Calculated properties

We ran r2SCAN+rVV10 on VK2SeS2 [P-1] and found that its electric field gradient (EFG) V_zz at vanadium nuclei is 6.05 ×10²¹ V/m², its asymmetry parameter η of the V EFG tensor is 0.48, its magnitude of C_Q(V) is 7.61 MHz, its highest-frequency V NQR line is 1.59 MHz, its electric field gradient (EFG) V_zz at selenium nuclei is -3.40 ×10²¹ V/m² and its asymmetry parameter η of the Se EFG tensor is 0.61.
When SnMgPb2Cl8 [P2/m] is calculated with r2SCAN+rVV10, the electric field gradient (EFG) V_zz at tin nuclei is 4.36 ×10²¹ V/m² and the asymmetry parameter η of the Sn EFG tensor is 0.29.
When BaCu9Sn4 [I4/mcm] is calculated with r²SCAN, the electric field gradient (EFG) V_zz at barium nuclei is -2.57 ×10²¹ V/m², the asymmetry parameter η of the Ba EFG tensor is 0.00, the magnitude of C_Q(Ba) is 14.7 MHz, the highest-frequency Ba NQR line is 7.33 MHz, the electric field gradient (EFG) V_zz at tin nuclei is 11.0 ×10²¹ V/m² and the asymmetry parameter η of the Sn EFG tensor is 0.48.
We ran r²SCAN on YSr2SbO6 [P2_1/c] and found that its electric field gradient (EFG) V_zz at strontium nuclei is -4.70 ×10²¹ V/m², its asymmetry parameter η of the Sr EFG tensor is 0.44, its magnitude of C_Q(Sr) is 34.6 MHz, its highest-frequency Sr NQR line is 5.68 MHz, its electric field gradient (EFG) V_zz at yttrium nuclei is 1.12 ×10²¹ V/m² and its asymmetry parameter η of the Y EFG tensor is 0.06.
We ran r2SCAN+rVV10 on Ag5I4Cl [R3m] and found that its electric field gradient (EFG) V_zz at chlorine nuclei is -2.58 ×10²¹ V/m², its asymmetry parameter η of the Cl EFG tensor is 0.00, its magnitude of C_Q(Cl) is 5.09 MHz and its highest-frequency Cl NQR line is 2.54 MHz.
We ran r²SCAN on CrPbO4 [P2_1/c] and found that its electric field gradient (EFG) V_zz at lead nuclei is 8.30 ×10²¹ V/m², its asymmetry parameter η of the Pb EFG tensor is 0.30, its electric field gradient (EFG) V_zz at chromium nuclei is -1.66 ×10²¹ V/m², its asymmetry parameter η of the Cr EFG tensor is 0.89, its magnitude of C_Q(Cr) is 6.02 MHz and its highest-frequency Cr NQR line is 3.38 MHz.
We ran r²SCAN on Tc2Pu2Ge2C [C2/m] and found that its electric field gradient (EFG) V_zz at technetium nuclei is -4.00 ×10²¹ V/m², its asymmetry parameter η of the Tc EFG tensor is 0.36, its magnitude of C_Q(Tc) is 12.5 MHz, its highest-frequency Tc NQR line is 2.06 MHz, its electric field gradient (EFG) V_zz at germanium nuclei is 9.47 ×10²¹ V/m² and its asymmetry parameter η of the Ge EFG tensor is 0.12.
When AuMn7N2 [P4/mmm] is calculated with r²SCAN, the electric field gradient (EFG) V_zz at nitrogen nuclei is 0.07 ×10²¹ V/m², the asymmetry parameter η of the N EFG tensor is 0.00, the magnitude of C_Q(N) is 0.034 MHz and the highest-frequency N NQR line is 0.025 MHz.
We ran r2SCAN+rVV10 on C8H8ClNO6 [P-1] and found that its electric field gradient (EFG) V_zz at nitrogen nuclei is 1.79 ×10²¹ V/m², its asymmetry parameter η of the N EFG tensor is 0.73, its magnitude of C_Q(N) is 0.884 MHz, its highest-frequency N NQR line is 0.825 MHz, its electric field gradient (EFG) V_zz at chlorine nuclei is 0.49 ×10²¹ V/m² and its asymmetry parameter η of the Cl EFG tensor is 0.95.
We ran r2SCAN+rVV10 on Na4ICl3 [P2/c] and found that its electric field gradient (EFG) V_zz at iodine nuclei is -3.19 ×10²¹ V/m², its asymmetry parameter η of the I EFG tensor is 0.99, its magnitude of C_Q(I) is 53.0 MHz and its highest-frequency I NQR line is 14.0 MHz.
When CeRb2Cl4F2 [C2/m] is calculated with r2SCAN+rVV10, the electric field gradient (EFG) V_zz at rubidium nuclei is 2.36 ×10²¹ V/m², the asymmetry parameter η of the Rb EFG tensor is 0.92, the magnitude of C_Q(Rb) is 7.62 MHz, the highest-frequency Rb NQR line is 4.31 MHz, the electric field gradient (EFG) V_zz at cerium nuclei is -19.7 ×10²¹ V/m² and the asymmetry parameter η of the Ce EFG tensor is 0.23.
We ran r²SCAN on YbNi4P2 [P42/mnm] and found that its electric field gradient (EFG) V_zz at nickel nuclei is -1.85 ×10²¹ V/m², its asymmetry parameter η of the Ni EFG tensor is 0.40, its magnitude of C_Q(Ni) is 7.26 MHz, its highest-frequency Ni NQR line is 3.72 MHz, its electric field gradient (EFG) V_zz at phosphorus nuclei is 2.14 ×10²¹ V/m² and its asymmetry parameter η of the P EFG tensor is 0.64.
We ran r²SCAN on Ga4Pt5Ca2 [Fmmm] and found that its electric field gradient (EFG) V_zz at calcium nuclei is -1.10 ×10²¹ V/m², its asymmetry parameter η of the Ca EFG tensor is 0.96, its magnitude of C_Q(Ca) is 1.09 MHz, its highest-frequency Ca NQR line is 0.210 MHz, its electric field gradient (EFG) V_zz at gallium nuclei is -9.71 ×10²¹ V/m² and its asymmetry parameter η of the Ga EFG tensor is 0.62.
When Sn8GaAu2 [C2/m] is calculated with r²SCAN, the electric field gradient (EFG) V_zz at gallium nuclei is 7.61 ×10²¹ V/m², the asymmetry parameter η of the Ga EFG tensor is 0.50, the magnitude of C_Q(Ga) is 31.5 MHz and the highest-frequency Ga NQR line is 16.4 MHz.
We ran r²SCAN on Ga2Zn2ScSr [P-3m1] and found that its electric field gradient (EFG) V_zz at strontium nuclei is -3.98 ×10²¹ V/m², its asymmetry parameter η of the Sr EFG tensor is 0.00, its magnitude of C_Q(Sr) is 29.4 MHz, its highest-frequency Sr NQR line is 4.90 MHz, its electric field gradient (EFG) V_zz at scandium nuclei is 0.81 ×10²¹ V/m² and its asymmetry parameter η of the Sc EFG tensor is 0.00.
When C6H15Cl2N [P-1] is calculated with r2SCAN+rVV10, the electric field gradient (EFG) V_zz at nitrogen nuclei is -2.85 ×10²¹ V/m², the asymmetry parameter η of the N EFG tensor is 0.23, the magnitude of C_Q(N) is 1.41 MHz and the highest-frequency N NQR line is 1.14 MHz.